Calculated properties

[r2SCAN] Mg2Ag5In (Pbam, orthorhombic): volume per atom = 18 A^3/atom
[HSE06] C7H8MnO7 (P3221): calculated min. direct gap = 3.79 eV